Simulation summary

When Ba3SiO5 (001) [I4/mcm]/Lu2Ti2O7 (100) [Fd-3m] is calculated with r2SCAN+rVV10, the work of separation is 1.94 J/m², the shortest distance across is 1.84 Å and the interface dipole is -2.62 eV.